DFT results

- zinc-blende gallium(III) arsenide, complex formed by a selenium substitutional on arsenic and a tin substitutional on gallium, charge 0, atom: As with 3 Ga at 2.42 to 2.44 Å and 1 Sn at 2.68 Å, 2.7 Å from the defect: r²SCAN ground-state Bader charge of As -0.70 e, shift in the QTAIM atomic charge of As from its value in the defect-free crystal -0.03 e
- zinc-blende aluminium arsenide, titanium substitutional on aluminum, q = +1: r²SCAN average Bader charge of 4 As atoms 2.5 Å from the defect center -1.74 e, average Bader charge of 10 Al atoms 4.0 Å from the defect center 1.98 e, atoms-in-molecules (AIM) charge of one aluminum atom 4.1 Å from the defect's center 1.99 e